[ωB97X-D3(BJ)] intermediate of the gas-phase ligand exchange Sc(Me-amd)3 + BH3 → ScH(Me-amd)2 + BH2N(C(CH3)(NCH3))(CH3), singlet, with both the old and the new bonds; Me-amd: N,N'-dimethylacetamidinate: B-N distance (bond that the reaction forms) = 1.54 Å, B-N Mayer bond order (bond that the reaction forms) = 0.92